According to rev-vdW-DF2, the reaction Rh(C2H4)2(Cp)* → Rh(C2H4)2* + (Cp)* on Rh(111) precovered with 12.7 H per nm² (1.57 nm² surface supercell) (remark: this method missed its lab check on clean surfaces' barriers; the clean surface's value is doubtful; DFT didn't follow the whole path; the saddle is mainly another motion than the bond's breaking) has an energy of the transition state less that on the clean surface, both relative to the gas of 0.28 eV.
According to optB88-vdW//rev-vdW-DF2, the reaction Ru(chd)(CO)3* → Ru(CO)3* + chd* on Ru(0001) precovered with 7.5 H per nm² (1.59 nm² cell, chd: 1,3-cyclohexadiene) (remark: the same calculation in rev-vdW-DF2 missed its lab check on clean surfaces' barriers; DFT didn't follow the whole path; the clean surface's value is doubtful) has an energy of the transition state less that on the clean surface, both relative to the gas of 0.28 eV.
According to r²SCAN+rVV10//rev-vdW-DF2, MoCl$_5$(a) → MoCl$_4$(a) + Cl(a) on the Mo(110) surface with a preadsorbed boron density of 23.2 atoms/nm² (1.12 nm² surface supercell) (remark: the same calculation in rev-vdW-DF2 missed its lab check on clean surfaces' barriers; the clean surface's value is doubtful; the saddle is mainly another motion than the bond's breaking; it binds differently on the clean surface; further bonds break past the saddle) has an energy of the transition state less that on the clean surface, both relative to the gas of 5.56 eV.